At the r2SCAN level, a carbon–fluorine defect pair (C$_{Si}$–F$_{i}$) in c-Si (charge -1) (remark: such values missed their lab check; one k-point can split like atoms by about 0.3 eV; the frozen core may make Si's shifts 10 to 20% too large) shows an initial-state Si 2p binding-energy shift from the perfect crystal (one atom 1.5 Å from the defect's centre) of 0.59 eV, an initial-state Si 2p binding-energy shift from the perfect crystal (one atom 1.6 Å from the defect's centre) of 0.50 eV, an initial-state Si 2p binding-energy shift from the perfect crystal (mean over 2 atoms 2.8 Å from the defect's centre) of 0.29 eV, an initial-state Si 2p binding-energy shift from the perfect crystal (mean over 2 atoms 3.1 Å from the defect's centre, the lower in value of 2 sorts there) of -0.46 eV, an initial-state Si 2p binding-energy shift from the perfect crystal (mean over 2 atoms 3.1 Å from the defect's centre, the higher in value of 2 sorts there) of -0.40 eV and an initial-state Si 2p binding-energy shift from the perfect crystal (mean over 2 atoms 3.5 Å from the defect's centre) of -0.37 eV.